According to TASK, an O vacancy near the interface of amorphous La2O3 on amorphous HfO2 (5.7 Å into the amorphous La2O3 from interface 1, at a site bonded to 4 La) (remark: one site in one model; shallow levels aren't counted; the defect moves or rebonds away from this site; a nearby site is lower; a lower state of another sort isn't counted; includes a wider rearrangement of the stack; a charge that is stable in HSE06 wasn't tried in r2SCAN; a lower structure may be missing) has a preferred charge state for a Fermi level at the valence band top of amorphous La2O3 of 2 e and a defect charge state with the Fermi level at the conduction band edge of amorphous La2O3 of -2 e.